DFT results

Q: What does r²SCAN give for IrV11 (space group C2/m)?
A: The density of states N(E) averaged over approximately E_F ± 0.4 eV is 1.208 states/eV per atom.

Task: estimate the GGA-PBEsol result for Re(Mo) (site 4 of 4) in Mo8W3 (space group C2/m) (1-in-24 replacement).
Answer: density of states N(E) averaged over approximately E_F ± 0.4 eV 0.622 states/eV per atom

Q: What does GGA-PBEsol give for neutral v(O) (next to 2 Hf) in Ba3Hf2O9V (space group P-3m1) (30-atom simulation cell) (remark: doubtful)?
A: The density of states N(E) averaged over approximately E_F ± 0.4 eV is 0.255 states/eV per atom.

Task: estimate the r2SCAN+rVV10 result for neutral C(i) in HNi2 (space group P-3m1) (27-atom simulation cell).
Answer: density of states N(E) averaged over approximately E_F ± 0.4 eV 0.979 states/eV per atom, net magnetic moment of the simulation cell (spin only) 0.000 μB and maximum spin magnetic moment on a single atom 0.000 μB

Task: estimate the AM05 result for AgAuCu2 (space group P4/mmm).
Answer: density of states N(E) averaged over approximately E_F ± 0.4 eV 0.289 states/eV per atom

Q: What does r²SCAN give for Sn(In) in Au2HfIn (space group Fm-3m) (1-in-8 replacement)?
A: The density of states N(E) averaged over approximately E_F ± 0.4 eV is 0.325 states/eV per atom.

Q: What does HSE give for neutral v(W) (site 2 of 2) in MoSe8VW2 (space group Pmm2) (24-atom simulation cell) (remark: doubtful: a missing or small moment may come from starting with too little spin, or none)?
A: The density of states N(E) averaged over approximately E_F ± 0.4 eV is 0.461 states/eV per atom.

Task: estimate the GGA-PBEsol result for Pd(Ru) (site 1 of 2) in Al6CoRh2Ru3 (space group C2/m) (1-in-6 replacement).
Answer: density of states N(E) averaged over approximately E_F ± 0.4 eV 0.304 states/eV per atom

Task: estimate the HSE06+D3(BJ) result for S8Ta2VW (space group P-6m2) (remark: doubtful).
Answer: density of states N(E) averaged over approximately E_F ± 0.4 eV 0.157 states/eV per atom

Q: What does r2SCAN+D3(BJ) give for S8Se2Ta2W3 (space group Cm)?
A: The density of states N(E) averaged over approximately E_F ± 0.4 eV is 0.219 states/eV per atom.

Q: What does HSE give for Hg(Zn) (next to 1 Rh, 9 Ti and 4 Zn) in RhTi3Zn2 (space group P4mm) (1-in-8 replacement)?
A: The density of states N(E) averaged over approximately E_F ± 0.4 eV is 0.458 states/eV per atom.

Q: What does GGA-PBEsol give for Al(Si) in Cu3Si2Sr (space group P63/mmc) (1-in-12 replacement)?
A: The density of states N(E) averaged over approximately E_F ± 0.4 eV is 0.361 states/eV per atom.

Q: What does HSE give for NbNiPZr (space group P21/m)?
A: The density of states N(E) averaged over approximately E_F ± 0.4 eV is 0.545 states/eV per atom.

Q: What does GGA-PBEsol give for a neutral Nb interstitial in Ca6NbO8 (space group I4/mmm) (30-atom cell)?
A: The density of states N(E) averaged over approximately E_F ± 0.4 eV is 0.366 states/eV per atom.

Q: What does GGA-PBEsol give for Li(Cr) in cubic Laves phase Cr2Ta (25% Li-doped)?
A: The density of states N(E) averaged over approximately E_F ± 0.4 eV is 0.906 states/eV per atom.

Task: estimate the MS2 result for neutral V(Cu) in Al4CuRu (space group P4/mmm) (24-atom simulation cell, +0.75% equibiaxial strain parallel to (001)).
Answer: density of states N(E) averaged over approximately E_F ± 0.4 eV 0.474 states/eV per atom

Q: What does optB86b-vdW give for Mn(Nb) (6-fold site) in C3Nb2V2 (space group R3m) (1-in-8 replacement)?
A: The density of states N(E) averaged over approximately E_F ± 0.4 eV is 0.587 states/eV per atom.

Task: estimate the HSE result for Mg(Sc) in Ge6Rh7Sc4 (space group Im-3m) (1-in-8 replacement).
Answer: density of states N(E) averaged over approximately E_F ± 0.4 eV 0.313 states/eV per atom

Q: What does r2SCAN+D4+SOC give for K(Sr) in F5SrZn (space group C2/c) (1-in-4 replacement) (remark: doubtful: the average over energy may be far from the value at the Fermi level itself, and can even change the other way)?
A: The density of states N(E) averaged over approximately E_F ± 0.4 eV is 0.698 states/eV per atom.

Q: What does WC give for La6As3Bi2Sb (space group C2/m)?
A: The density of states N(E) averaged over approximately E_F ± 0.4 eV is 0.191 states/eV per atom.

Task: estimate the HISS result for neutral V(Y) (next to 3 Sb and 3 Te) in Sb3SnTe4Y8 (space group R-3m) (32-atom simulation cell).
Answer: density of states N(E) averaged over approximately E_F ± 0.4 eV 0.204 states/eV per atom

Q: What does GGA-PBEsol give for neutral V(Ir) in Ge2IrTi2 (space group P4/mnc) (40-atom simulation cell)?
A: The density of states N(E) averaged over approximately E_F ± 0.4 eV is 0.701 states/eV per atom.

Q: What does r2SCAN-L give for Se(Sb) in CaCuSb (space group P63/mmc) (1-in-8 replacement)?
A: The density of states N(E) averaged over approximately E_F ± 0.4 eV is 0.352 states/eV per atom.

Q: What does r²SCAN give for Pt(Ag) in Ag2Mg4Pd (space group R-3m) (1-in-8 replacement)?
A: The density of states N(E) averaged over approximately E_F ± 0.4 eV is 0.319 states/eV per atom.